Simulation summary

fcc Rh Σ9 (221)[11̄0] symmetrical tilt grain boundary with O impurity, energetically preferred interstitial position, 0.87 nm² of boundary area per solute atom / r²SCAN (remark: this method missed its lab check) / segregation energy relative to an interstitial site in bulk Rh (negative = favorable segregation) -0.99 eV